Calculations on Ru thermal ALD on Ru(0001) with RuO4 as the precursor and SiH(CH3)3 as the co-reactant (doses: 10 Pa for 2 s then 100 Pa for 10 s, with 5 s purges) with a mean-field microkinetic model on r²SCAN+rVV10//rev-vdW-DF2 (worse than guessing on published processes) (remark: this model missed its lab check; no growth of Ru, with solid C favoured; that may be false, as this functional puts deposition too far uphill) yield a net Ru growth per cycle at 100 °C of 0.00 atoms/nm².